First-principles data

Within PBEsol, orthorhombic HgAsP in I212121 is found to have an enthalpy of formation of 0.06 eV atom⁻¹. hexagonal Ag12Al5Sn in P-62m was studied in MACE-MPA-0 (machine-learned potential), where its elastic constant C44 equals 21.29 GPa, its ν_VRH equals 0.352, its longitudinal sound velocity vl (polycrystalline) equals 3.821 km s⁻¹, its polycrystalline transverse sound velocity equals 1.824 km s⁻¹ and its elastic-constant Debye temperature TD equals 235.5 K. SrCoHgGa2 in P4/mmm was studied in LDA, where its density of states N(E) averaged over approximately EF ± 0.2 eV equals 0.562 states/eV per atom. Within PBEsol, cubic VCu3 in Pm-3m is found to have an average volume per atom of 12.3 Å3/atom. orthorhombic chlorotrifluoromethane in Cmc21 (at 1.5 GPa) was studied in r2SCAN+rVV10, where its calculated smallest direct gap equals 7.152 eV. Within optB88-vdW, rock-salt tantalum carbide in Fm-3m is found to have a density of states N(E) averaged over approximately EF ± 0.2 eV of 0.321 states/eV per atom and an average Fermi velocity of 9.340 10⁵ m/s. trigonal sulfur in P3221 (at 1.5 GPa) was studied in r2SCAN+D3(BJ), where its calculated smallest direct gap equals 2.223 eV. GdZrSb in I4/mmm was studied in LDA (VWN), where its net spin moment equals 2.45 μB/atom.